Calculated properties

Formula, Method, Remark, Result
"crystalline WN gate on Al2O3, with 7 interfacial O atoms per nm²", r²SCAN with HSE06 band edges, a learned potential made the glass; doubtful, p-type SBH 2.475 eV
"film of tetragonal ZnGeP2(100) on tetragonal Ga2AsP(001) [zincblende (100)], lattice match 4", HSE06, not checked against measurements, valence band offset of ZnGeP2 with respect to Ga2AsP -0.19 eV; conduction band offset of ZnGeP2 with respect to Ga2AsP -0.09 eV